DFT results

Within PBEsol, a neutral H interstitial in PdAu3 (Pmm2) (32-atom cell) is found to have a density of states within about 0.4 eV of the Fermi level of 0.351 states/eV per atom. Ru at the Si position in SiC2N4 (No. 224) (site fraction 1/8) was studied in PBEsol, where its substitution energy equals 6.5 eV. A film, in (100) orientation, of CuCaP2 (ca. 10 Å thick, in the ordered crystal's own setting, outermost Ca sites occupied by Sr) was studied in PBEsol (remark: doubtful), where its density of states within about 0.2 eV of the Fermi level equals 0.359 states/eV per atom. Within r2SCAN, C substituting for O (site 4 of 4) in Al2SiO5 (Pnnm) (1 in 20) is found to have a substitution energy of 9.0 eV. Within SevenNet-0 (machine-learned potential), MgYTl (P-62m) is found to have a formation energy of -0.4 eV per atom. Zn at the Cr position (4-fold site) in Cr5CuSe8 (No. 119) (site fraction 1/10) was studied in PBEsol, where its substitution energy equals -1.0 eV. SnAu2In2 (No. 11) was studied in r2SCAN+SOC (remark: doubtful: it includes the strain energy of another functional's geometry), where its formation energy equals -0.2 eV per atom. A (110) slab of BaGeAs2 (No. 122) (thickness t = 10.5 Å) was studied in r2SCAN+D3(BJ)-ATM, where its electron affinity equals 3.1 eV. MoGeSi (No. 129) was studied in optB88-vdW (remark: doubtful: it includes the strain energy of another functional's geometry), where its formation energy equals -0.2 eV per atom. A film, in (110) orientation, of Ir4Cr (film thickness ~8 Å, {210}-oriented with respect to the parent cubic axes, Au in place of the outermost Ir) was studied in HSE06, where its calculated band gap equals 0.0 eV. Within PBEsol, the (11-20) surface of LaNiCu2 (R3m) (4.1 Å film) is found to have a density of states within about 0.2 eV of the Fermi level of 0.603 states/eV per atom. Cu substituting for Mn in a sheet of Ca2MnI6 (1 in 4) was studied in r2SCAN, where its net spin moment of the cell equals 16 μB and its largest spin moment on one atom equals 4.665 μB. Y4Bi3 (I-43d) was studied in TM, where its density of states within about 0.4 eV of the Fermi level equals 0.941 states/eV per atom. Within SCAN, a sheet of Ge2SeTe (remark: doubtful) is found to have an electron affinity of 3.5 eV. Within PBEsol, a (110) slab of Au5Ta (No. 123) (thickness t = 8.2 Å) is found to have a density of states within about 0.2 eV of the Fermi level of 0.595 states/eV per atom. SnLi2F6 (No. 150) was studied in r2SCAN+D3(BJ), where its mean electron effective mass equals 0.77 electron masses. GaCd2CuS4 (No. 8) was studied in r2SCAN, where its lattice constant a equals 14.67 Å, its lattice constant b equals 3.923 Å and its lattice constant c equals 6.802 Å. Within r2SCAN, Ti4C3As (No. 12) is found to have a volume of 12 Å³ per atom. A neutral Se self-interstitial in PdTeSe (No. 11) (48 atoms/cell) was studied in PBEsol, where its density of states within about 0.4 eV of the Fermi level equals 0.481 states/eV per atom. Within PBEsol, a (100) slab of MoCs2OBr5 (No. 107) (thickness t = 7.5 Å) is found to have an ionization potential of 5.4 eV. Y at the La position in In5CoLa (No. 123) (site fraction 1/4) was studied in OFR2, where its density of states within about 0.4 eV of the Fermi level equals 0.465 states/eV per atom. Within HSE12s, a (101) slab of PdRh5 (No. 123) (thickness t = 10.4 Å) (remark: doubtful: it includes the strain energy of another functional's geometry) is found to have a surface energy of 2.3 J/m². Within Stillinger-Weber (force field), CdHg3SeS3 (R3m) is found to have a shear modulus (Hill average) of 26.27 GPa, a Young's modulus (Hill average) of 69.13 GPa, a highest zone-centre vibration of the computed cell of 351.8 cm⁻¹, an energy of mixing from CdHg3Se4 and CdHg3S4 in the P-43m structure of 3.137 meV/atom, a Poisson's ratio (Hill average) of 0.316 and a longitudinal speed of sound in a polycrystal of 3.690 km/s. IrMoRe2Ta4 (No. 47) was studied in PBEsol, where its bulk modulus equals 286 GPa.